DFT results

Crystal; System; Theory; Remark; Result
bare W(100); one impact of a neutral 25 eV He atom, incident along the normal, on a line that passes 0.81 Å from W at the top and 1.67 Å from W 1.5 Å below the top, slab at 0 K, depths below the host's highest atom, negative above it; r2SCAN molecular dynamics; one trajectory, not a mean; projectile kinetic energy at 48 fs 16.85 eV
clean Si(100)-p(2×2) with buckled dimers; one impact of a neutral 5 eV H atom, incident along the normal, aimed at a point 0.1 Å from the highest Si atom, on a line that passes 0.10 Å from Si at the top and 1.82 Å from Si 1.4 Å below the top, slab at 0 K, depths below the host's highest atom, negative above it; r2SCAN molecular dynamics; one trajectory, not a mean; "projectile kinetic energy at 0.3 fs 5.13 eV; projectile kinetic energy at 2.3 fs 5.57 eV; projectile kinetic energy at 4.1 fs 7.30 eV; projectile kinetic energy at 5.8 fs 6.38 eV; projectile kinetic energy at 6.9 fs 0.12 eV; projectile kinetic energy at 8.7 fs 6.66 eV"
Pt(111) without adsorbates; one impact of a neutral 6.8 eV Xe atom, incident at 30° from the normal, on a line that passes 1.76 Å from Pt at the top and 1.02 Å from Pt at the top, slab at 0 K, depths below the host's highest atom, negative above it; r2SCAN molecular dynamics; one trajectory, not a mean; "projectile kinetic energy at 113.7 fs 2.95 eV; projectile kinetic energy at 149.7 fs 2.44 eV; projectile kinetic energy at 215.7 fs 2.87 eV; projectile kinetic energy at 245.7 fs 2.89 eV; projectile kinetic energy at 275.7 fs 2.87 eV; projectile kinetic energy at 335.7 fs 2.80 eV"
(0001) facet of a graphite crystal; one impact of a neutral 48 eV Ar atom, incident along the normal, on a line that passes 0.08 Å from C at the top and 1.36 Å from C at the top, slab at 0 K, depths below the host's highest atom, negative above it; r2SCAN molecular dynamics; one trajectory, not a mean; "projectile kinetic energy at 38.5 fs 1.03 eV; projectile kinetic energy at 80.7 fs 2.07 eV; projectile kinetic energy at 93.7 fs 6.36 eV; projectile kinetic energy at 105.2 fs 8.25 eV; projectile kinetic energy at 125.3 fs 8.78 eV; projectile kinetic energy at 135.3 fs 8.78 eV"